Simulation summary

compound, space group, case, theory, remark, result
α-quartz SiO2, -, "aluminum–arsenic defect pair (Al_{Si}–As_{Si}), charge -1, spin 1/2, about C1 symmetry, nucleus: O with 1 Si at 1.61 Å and 1 As at 1.84 Å, 1.84 Å from the atom with the most spin", HSE06, this charge is never the stable one, isotropic hyperfine parameter a for ¹⁷O -135 MHz; ¹⁷O dipolar hyperfine coupling T (A∥ = a_iso + 2T) -36.8 MHz; CQ(¹⁷O) -5.78 MHz; ηQ 0.66; atomic spin population (Voronoi partitioning) 0.215 electrons; s-projected spin magnetization within the atom's PAW sphere 0.016 electrons
alpha-Al2O3, "R-3c, rhombohedral", "aluminum-site lanthanum (La_{Al}), charge +2, spin 1, about C1 symmetry, nucleus: O with 3 Al at 1.87 to 1.95 Å, 1 O at 2.10 Å and 1 La at 2.23 Å, 2.1 Å from the atom with the most spin", PBEsol on HSE06 geometries, -, isotropic hyperfine parameter a for ¹⁷O -24.3 MHz; ¹⁷O dipolar hyperfine coupling T (A∥ = a_iso + 2T) -25.9 MHz; CQ(¹⁷O) -3.89 MHz; atomic spin population (Voronoi partitioning) 0.316 electrons
monoclinic HfO2, "P21/c, monoclinic", "vacancy–vacancy defect pair (v_{O}–v_{O}), charge -3, spin 1/2, on the O site with 4 Hf at a mean 2.20 Å and the O site with 4 Hf at a mean 2.20 Å, about Ci symmetry, nucleus: O with 4 Hf at 2.12 to 2.28 Å, 2.28 Å from the atom with the most spin, mean of 2 alike", r2SCAN on HSE06 geometries, in a test radical the isotropic part was over 25% off the all-electron value, isotropic hyperfine parameter a for ¹⁷O -6.06 MHz; ¹⁷O dipolar hyperfine coupling T (A∥ = a_iso + 2T) -2.08 MHz